Computed values

Calculations on the 99Ru nuclear gamma resonance (NGR) spectrum of CoRuSb4 in P2/m with DFT (r2SCAN) yield a Ru isomer shift relative to Ru metal of -0.56 mm/s, an electric quadrupole interaction parameter eQV_zz for ruthenium of 1.16 mm/s, a main component V_zz of the EFG tensor at Ru of 15.0 ×10²¹ V/m² and a quadrupole asymmetry parameter for ruthenium of 0.80.
With DFT (r2SCAN), we obtain for CaScZr2N4 in Imma a CIE 1976 lightness of 42, a CIE 1976 a* coordinate of -6, a b* of -24 and a C* of 25.
Calculations on ZnGa5Al6 in C2/m with DFT (r2SCAN) yield a cell volume per atom of 16.3 Å^3/atom.
With r2SCAN+rVV10, we obtain for Rb4KCe3Se8 in R-3m a DOS-weighted average of E − E_F over occupied Ce 4f states of -0.93 eV, an occupation n_4p per Se atom of 4.8 and a DOS-weighted average of E − E_F over occupied Se 4p states of -1.85 eV.
With DFT (r2SCAN), we obtain for Sc4HfIr5 in P4/mmm a reflectance dip wavelength of 420 nm and a reflectance at the dip of 34 %.
With r2SCAN+rVV10, we obtain for CsMnNpS3 in P21/m an occupation n_5p per Cs atom of 6.0, a mean energy of the filled cesium 5p states measured from the valence band edge of -9.40 eV, an occupation n_3d per Mn atom of 5.4, a mean energy of the filled manganese 3d states measured from the valence band edge of -3.70 eV, an occupation n_6d per Np atom of 2.0 and an occupation n_5f per Np atom of 4.2.
With DFT (r2SCAN), we obtain for Y2NiSi3 in P6/mmm an intensity reflection coefficient at 450 nm of 41 %, an intensity reflection coefficient at 550 nm of 48 %, an intensity reflection coefficient at 633 nm of 53 % and an intensity reflection coefficient at 650 nm of 54 %.
With DFT (r2SCAN), we obtain for Zr5NiAs3 in P63/mcm an As NQCC (absolute value) of 16.9 MHz and a highest pure quadrupole resonance frequency of arsenic of 8.47 MHz.
Calculations on Ni3Cu2 in R-3m with DFT (r2SCAN) yield a σ_abs/V for a small spherical nanoparticle in water at λ = 400–700 nm of 16 μm²/μm³ and a σ_abs/V for a small spherical nanoparticle in water at λ = 700–1350 nm of 3.3 μm²/μm³.
Calculations on Y5Pd2Te2 in Cmce with r2SCAN+rVV10 yield an Im ε_inter at ħω = 0.5 eV of 38, an Im ε_inter at ħω = 0.75 eV of 32, an Im ε_inter at ħω = 1 eV of 33, an Im ε_inter at ħω = 1.25 eV of 20, an Im ε_inter at ħω = 1.5 eV of 15 and an Im ε_inter at ħω = 2 eV of 9.6.
With r2SCAN+U, we obtain for Sr4CuZnW2O12 in P4/m an E_hull of 11 meV/atom and a ρ_calc of 6.93 g/cm3.
With r2SCAN+rVV10, we obtain for Fr2KTaTe4 in I-42m an effective mass of conduction electrons within the a–b plane of 0.85 m_0 and an electron effective mass along the c axis of 0.96 m_0.
Calculations on NaCo(CO3)(SO4) in P1 with r2SCAN+U yield a net spin moment of 0.00 μ_B/atom.
Calculations on La6SnBi2Te3 in C2/m with r2SCAN+rVV10 yield a Te-5s N(E_F) per eV per Te atom of 0.003 and a Te-5p N(E_F) per eV per Te atom of 0.055.
Calculations on Y2Fe in C2/m with DFT (r2SCAN) yield a main component V_zz of the EFG tensor at Fe of 2.13 ×10²¹ V/m² and a quadrupole asymmetry parameter for iron of 0.86.
Calculations on Sc3Sb in Pmmn with DFT (r2SCAN) yield a cell volume per atom of 22.5 Å^3/atom.
Calculations on Pt2CuIn in P4/mmm with DFT (r2SCAN) yield a main component V_zz of the EFG tensor at Cu of -2.92 ×10²¹ V/m², a quadrupole asymmetry parameter for copper of 0.00, a Cu NQCC (absolute value) of 15.5 MHz, a highest pure quadrupole resonance frequency of copper of 7.77 MHz, a main component V_zz of the EFG tensor at In of -3.58 ×10²¹ V/m² and a quadrupole asymmetry parameter for indium of 0.00.
With DFT (r2SCAN), we obtain for YPdCuZn in R3m (remark: metallic, and in good metals electrons carry most of the heat) a B/G ratio of 2.65, a compressional wave velocity of 4.22 km/s, a transverse speed of sound of 2.12 km/s, a v_m of 2.37 km/s, a Debye temperature of 269 K and a κ_min of 0.68 W m⁻¹ K⁻¹.
With DFT (r2SCAN), we obtain for NaCu3V4O12 in Im-3 an unscreened Drude plasma energy of 2.23 eV, an energy of the lowest-lying plasmon of 11.38 eV, a solar absorptance of an opaque sample of 66 %, a fraction of daylight transmitted by a 10-nm-thick film of 51 % and a mean interband ε″ (800–2500 nm) of 11.
Calculations on beta-BeO with DFT (r2SCAN) yield an occupation n_2p per O atom of 5.0 and a mean energy of the filled oxygen 2p states measured from the valence band edge of -2.59 eV.
Calculations on Li3CaCoN3 in R-3 with DFT (r2SCAN) yield a Fermi-level density of states of 0.33 per eV per atom.
With DFT (r2SCAN), we obtain for Mo6ZnSi in Pm-3 an Im ε_inter at ħω = 0.5 eV of 80, an Im ε_inter at ħω = 0.75 eV of 65, an Im ε_inter at ħω = 1 eV of 52, an Im ε_inter at ħω = 1.25 eV of 45, an Im ε_inter at ħω = 1.5 eV of 40 and an Im ε_inter at ħω = 2 eV of 32.
With r2SCAN+U, we obtain for RaCe2Mn2O7 in I4/mmm an unscreened Drude plasma energy of 1.56 eV, a minimum principal-axis bare plasma energy ħω_p,min of 0.60 eV, an energy of the lowest-lying plasmon of 1.30 eV, a spectral width of the transmission window above the plasmon of 0.00 eV, a solar absorptance of an opaque sample of 77 % and a fraction of daylight transmitted by a 10-nm-thick film of 85 %.
With r2SCAN+U, we obtain for CuRu3O12 in R3c an E_hull of 63 meV/atom and a ρ_calc of 3.12 g/cm3.
Calculations on Ba6Ag5 in Immm with DFT (r2SCAN) yield a Ba-5d N(E_F) per eV per Ba atom of 1.17 and an Ag-4d N(E_F) per eV per Ag atom of 0.034.
Calculations on NbVS4 in Pm with r2SCAN+rVV10 yield an average atomic basin volume of niobium from Bader analysis of 12.1 Å³, an average atomic basin volume of vanadium from Bader analysis of 9.3 Å³ and an average atomic basin volume of sulfur from Bader analysis of 22.8 Å³.
Calculations on La2Y4Sb3N2 in I4/mmm with r2SCAN+rVV10 yield a σ_abs/V for a small spherical nanoparticle in water at λ = 400–700 nm of 11 μm²/μm³ and a σ_abs/V for a small spherical nanoparticle in water at λ = 700–1350 nm of 11 μm²/μm³.
Calculations on LaAu2Zn5 in Immm with DFT (r2SCAN) yield a free-carrier plasma frequency of 5.44 eV, a root-mean-square Fermi velocity of 6.88 ×10⁵ m/s, an electrical resistivity times electron MFP of 12.0 ×10⁻¹⁶ Ω m², a smallest intraband plasma frequency of 4.44 eV, a largest intraband plasma frequency of 6.03 eV and a ρ × λ (best axis) of 9.48 ×10⁻¹⁶ Ω m².
With DFT (r2SCAN), we obtain for Sc2TiCo5Si2 in P4/mbm an occupation n_3p per Si atom of 3.1 and a DOS-weighted average of E − E_F over occupied Si 3p states of -4.23 eV.
Calculations on ZnGaSnSb3 in Imm2 with r2SCAN+rVV10 yield an elastic constant C44 of 36.4 GPa, an elastic constant C55 of 36.5 GPa and an elastic constant C66 of 19.9 GPa.
With r2SCAN+U, we obtain for NaUICl4 in C2/m a net spin moment of 0.29 μ_B/atom.
Calculations on Bi2MgPdO6 in P21/c with DFT (r2SCAN) yield an electron band mass of 0.99 m_0.